First-principles data

Within ωB97M-V//ωB97X-D3(BJ), the gas-phase ligand exchange SiH2I2 + SiH2Cl2 → SiH2ClI + SiH2ClI is found to have an Eckart tunneling correction factor for the highest transition state at 100 °C of 1, an Eckart tunneling correction factor for the highest transition state at 200 °C of 1, an Eckart tunneling correction factor for the highest transition state at 300 °C of 1 and an Eckart tunneling correction factor for the highest transition state at 400 °C of 1.
The reaction [C2H3O2]* + TiCl4 → Cl* + [C2H3O2]TiCl3 at a full inhibitor layer of acetic acid (bound by AcOH + NH2* → C2H3O2* + NH3; 4.3 per nm²) on amorphous Si3N4 with 4.3 NH2 and 4.3 NH per nm² (1.16 nm² cell, gas at 10 Pa) was studied in transition-state theory on HSE06-D3(BJ)//r2SCAN+rVV10 (remark: not checked against measurements; its edge-sharing tetrahedra may be unusually reactive; one patch of a glass that a learned potential made; the slab has a lower form; with estimated vibrations), where its lg(r_net / s⁻¹) per site, competing pathways excluded, T = 150 °C equals -8.2, its lg(r_net / s⁻¹) per site, competing pathways excluded, T = 250 °C equals -6.2 and its lg(r_net / s⁻¹) per site, competing pathways excluded, T = 350 °C equals -5.2.
Within rev-vdW-DF2, dissociation of adsorbed Rh(cyclo[CH2CHCHCHCHCH]) into Rh* and cyclo[CH2CHCHCHCHCH]* on Rh(111) (remark: this method missed its lab check; DFT didn't follow the whole path) is found to have a forward activation barrier from the adsorbed reactant of 0.80 eV.
Within r²SCAN, interstitial O in amorphous Ga-Zn oxide (Ga:Zn = 5:1) (at a site where it rests at charge 0 as a peroxide ion, with O bonded to Ga at 1.94 Å, Ga at 2.27 Å, and O bonded to Ga at 1.92 Å, Zn at 2.25 Å, Ga at 2.32 Å) (remark: a learned potential made the glass; not checked against measurements, and a related check on crystals missed; a single hole may be bound too weakly; one site in one model) is found to have a correlation energy U of 0.27 eV.
Within PBEsol (partly with r2SCAN force constants) + T-matrix and Boltzmann transport, an Er-on-Al substitution (Er_Al) in alpha-aluminum(III) oxide [R-3c, #167] (neutral defects at 1e20 cm⁻³) (remark: the same calculation in r2SCAN missed its lab check) is found to have an avg. phonon-defect relaxation rate 1/τ_def (f = 2 THz) of 7.1 ns⁻¹, an avg. phonon-defect relaxation rate 1/τ_def (f = 3 THz) of 360 ns⁻¹, an avg. phonon-defect relaxation rate 1/τ_def (f = 4 THz) of 280 ns⁻¹, an avg. phonon-defect relaxation rate 1/τ_def (f = 6 THz) of 88 ns⁻¹, an avg. phonon-defect relaxation rate 1/τ_def (f = 8 THz) of 110 ns⁻¹ and an avg. phonon-defect relaxation rate 1/τ_def (f = 12 THz) of 140 ns⁻¹.
manganese-doped ZrO2 in the polar Pca2_1 phase, Mn on 6.25% of cation sites with compensating V_O on 3.12% of O sites (zero stress, one Zr30Mn2O62 special quasirandom structure (SQS)) was studied in r²SCAN, where its direction-averaged clamped-strain static permittivity equals 25.4, its ε_a at fixed strain (static, long axis) equals 21.5, its κ along b (static, fixed strain) equals 26.5 and its static dielectric constant parallel to the polarization axis c at constant strain equals 28.3.
the tantalum selenide Ta2Se3 [P2_1/m, #11] (r²SCAN geometry, b < a < c setting) was studied in r2SCAN with spin–orbit coupling, where its ρλ (constant λ, from direction-averaged σ) equals 47.2 ×10⁻¹⁶ Ω m².
Within binary-encounter-Bethe (BEB) theory on Hartree-Fock orbitals with an ωB97M-V threshold, gaseous Ni(MeCp)H (name: hydrido(methylcyclopentadienyl)nickel) (remark: not checked against measurements; its ionization threshold is unsure; Hartree-Fock's electronic state may differ from DFT's) is found to have a peak electron-impact total ionization cross section (TICS) of 15.9 Å² and an electron energy at the ionization cross section maximum of 78 eV.
Within TASK, near-interface N vacancy in Si4O5N2/Si(001) (distance to interface 2 = 1.0 Å, in a-Si4O5N2, Si coordination number 3) (remark: one site in one model; the defect moves or rebonds away from this site; the same calculation in HSE06 missed its lab check) is found to have a thermodynamic charge-state transition energy (+1/0) from the top of the silicon valence band of 0.16 eV.
a 5-layer stack of BN in Ab Bc Ab Ba Ab stacking (bottom-up stacking notation, uppercase anions) was studied in optB86b-vdW (remark: not checked against measurements), where its average electrostatic potential at the atoms of layer 2 relative to those of layer 1 (layers numbered from the bottom) equals 157.0 mV, its average electrostatic potential at the atoms of layer 3 relative to those of layer 2 (layers numbered from the bottom) equals -135.1 mV, its average electrostatic potential at the atoms of layer 4 relative to those of layer 3 (layers numbered from the bottom) equals -3.3 mV and its average electrostatic potential at the atoms of layer 5 relative to those of layer 4 (layers numbered from the bottom) equals -23.9 mV.
wurtzite-type GaN with yttrium substituted on 50% of the cation sites (zero stress, single Ga24Y24N48 SQS, monodomain state) was studied in LDA (remark: the same calculation in r2SCAN+rVV10 missed its lab check), where its piezoelectric strain coefficient d33 equals 42.2 pm/V, its piezoelectric strain coefficient d31 equals -17.9 pm/V, its piezoelectric strain coefficient d15 equals -3.6 pm/V and its effective piezoelectric coefficient d33,f of a clamped film along c equals 16.43 pm/V.
Br-covered Mo(110) at a coverage of 7.2 Br atoms/nm², starting from the clean surface (surface area of 0.84 nm² per cell) was studied in r2SCAN+rVV10 (remark: this method missed its lab check on level shifts), where its work function equals 4.35 eV and its modification-induced work function change, ΔΦ equals -0.31 eV.
Within r2SCAN-D4//ωB97X-D3(BJ), CH2OH → HCHO + H (gas phase) (parent molecule: hydroxymethyl radical) (remark: not checked against measurements) is found to have a BDE at 0 K of 1.42 eV.
An O atom (bonded to 3 In; 3.81 Å from the defect) at an O vacancy holding two H (charge 0; as two H on metals; the missing O was bonded to 3 In and 1 Zn; nearest metals In at 1.9 Å, In at 2.5 Å, In at 2.5 Å, Zn at 2.6 Å and In at 3.6 Å) in amorphous oxide with a metal composition of In:Ga:Zn = 5:1:3 was studied in LAK on r2SCAN geometries (remark: such values missed their lab check; a learned potential made the glass), where its ¹⁷O C_Q equals 4.02 MHz.
Within ωB97M-V/C-PCM//B3LYP-D4, the wet chemical oxidation of the Si-Si bond of SiH2(OH)-SiF3 (Si cluster model) with aqueous H2O2 (reactants plus 3 explicit H2O, etchant conc. 1 M, multistep oxidative route) (remark: this method missed its lab check) is found to have a largest free energy barrier at 25 °C measured from the reactants or any preceding minimum of 56.3 kJ/mol and a log10 of the per-bond transition state theory rate in s⁻¹ at 25 °C in 1 M etchant of 2.9.
A surface O atom (bonded to Si, and to In of the adsorbate; 0.3 Å below the adsorbate-free surface's top heavy atom) beside the adsorbed product of the step O-InMe2* + H2O → O-InMe(OH)* + CH4 (earlier: InMe3 binds at O-H and loses Me as CH4) on hydroxylated α-cristobalite SiO2(101) (single silanols, 4.9 OH/nm²) (areal coverage of 0.61 per square nanometer) was studied in PBEsol ΔSCF on r2SCAN+rVV10 geometries (remark: its lab check passed, but had no case like this; the product may have lower forms), where its BE(O 1s) relative to E_vac of the surface prior to adsorption (single-line experimental calibration) equals 536.38 eV and its binding energy offset of the oxygen 1s photoemission peak from the substrate's own peak equals -1.56 eV.
Within HSE06 on r2SCAN geometries, an O atom (neighbours Ga at 1.91 Å (which has 3 O), Ga at 1.94 Å (4 O), Zn at 2.02 Å (4 O), Zn at 2.04 Å (5 O); 2.7 Å from the defect) at interstitial H (charge -1; as H on metal; nearest metals Ga at 1.6 Å, In at 2.4 Å, Zn at 2.9 Å, Ga at 2.9 Å and Ga at 3.0 Å) in amorphous oxide with a metal composition of In:Ga:Zn = 1:3:6 (remark: such values missed their lab check; a learned potential made the glass; usually not the lowest form at this charge) is found to have a ¹⁷O C_Q of -2.42 MHz and an EFG asymmetry parameter η of 0.32.
C interstitial at the Si-core 90° basal Shockley partial dislocation in carborundum [P6_3mc, #186] (4H polytype, Burgers vector 1/3⟨1-100⟩, line along ⟨11-20⟩, glide plane (0001), core structure: glide set, with the double-period reconstruction, one defect per 12.3 Å of line) was studied in r²SCAN, where its ΔV_rel (bulk, q = 0) equals 13.3 Å^3.
Within transition-state theory on r2SCAN+rVV10, the reaction Si-C + HCl → Si-Cl + H-C of one molecule with one Si-C bond in hybrid organosilica glass (SiCOH) with CH2 substituted for one in four bridging oxygens (simulation cell Si32C16O48H32) (attack at the Si of one SiO2C2 unit, 1.86 Å bond taken as typical, leaving C attached to 2 H and 2 Si at 107°, 110° and 115° to this bond) (remark: not checked against measurements; the glass is a bond-switching model; rough, as the saddle's unstable mode wasn't resolved; no tunnelling or back reaction) is found to have a log₁₀ A (pre-exponential factor A in s⁻¹, with zero-point correction, 25 °C) of 12.0, a lg k at 400 °C (rate constant k in s⁻¹, reactant molecule already beside the bond) of -0.8, a log₁₀ of the pseudo-first-order rate constant per bond in s⁻¹, in equilibrium with gas at 1 bar and 400 °C of -8.8, a log₁₀ A (pre-exponential factor A in s⁻¹, with zero-point correction, 400 °C) of 12.3, a lg k at 900 °C (rate constant k in s⁻¹, reactant molecule already beside the bond) of 4.9 and a log₁₀ of the pseudo-first-order rate constant per bond in s⁻¹, in equilibrium with gas at 1 bar and 900 °C of -2.7.
Within rev-vdW-DF2//r2SCAN+rVV10, the reaction Si2H6(g) → SiH3* + SiH3* (dissociative adsorption) at two bonded surface atoms (bare Ge and bare Ge) on otherwise hydrogen-covered germanium (110) surface (A = 1.36 nm² per surface cell) (remark: not checked against measurements) is found to have an adsorption energy prior to reaction, negative for binding of -0.35 eV and an E(product) − E(separated reactants) of -1.57 eV.
gaseous Ag(OH)⁻ (doublet, anion of: hydroxosilver) was studied in ωB97X-D3(BJ), where its R_Ag–O equals 2.142 angstrom.
the gas-phase ion-pair formation e⁻ + BH(NEt2) → BH⁻ + NEt2⁺ (rearranged) + e⁻ was studied in B2GP-PLYP-D3(BJ)//ωB97X-D3(BJ) (remark: not checked against measurements), where its 0 K thermochemical limit for the reaction equals 9.62 eV.
Within transition-state theory on optB88-vdW//r2SCAN+rVV10, the reaction [C6H5N]H* + Ru(dmpd)2 → [C6H5N]Ru(dmpd)* + Hdmpd (Ru(dmpd)2 = bis(2,4-dimethylpentadienyl)ruthenium) at a full inhibitor layer of aniline (bound by aniline → C6H6N* + ½ H2; 1.9 per nm²) on bare Ru(0001) surface (1.57 nm² supercell, gas pressure 10 Pa) (remark: not checked against measurements; a spectator ligand has slipped on or left its metal; with estimated vibrations) is found to have a log10 of the rate constant from the adsorbed state in s⁻¹ at 250 °C of -6.9.
Within r2SCAN+rVV10, the reaction Hf* + F* + HI(g) → HfI* + HF(g) at a top Hf atom (originally bonded to 6 F) on non-crystalline HfF4 (surface area of 1.39 nm² per cell) (remark: not checked against measurements; one site of one small amorphous model) is found to have a ligand uptake energy (negative = exothermic) of 0.30 eV.